{"compound": "orthorhombic ordered RuP0.5As0.5", "space_group": "Pmn21", "method": "PBE", "electronic DOS in a window of about ±0.2 eV centered on the Fermi energy [states/eV per atom]": 0.587}